Calculated properties

We ran DFT-r2SCAN on rhombohedral BaCo$_{2}$(AsO$_{4}$)$_{2}$ [No. 148] and found that its formation energy per atom is -1.73 eV/atom.